First-principles data

At the r²SCAN level, Ti5Os (Cmmm) shows a ratio of the second-largest to the largest principal plasma energy of 0.74, a solar-weighted absorptance of a planar surface of 43 %, a visible light transmittance of a film 10 nm thick of 18 %, a −ε′/ε″ (633 nm) of 0.00, a reflectance (633 nm) of 53 % and a variation of reflectance R with polarisation at 633 nm of 5 points.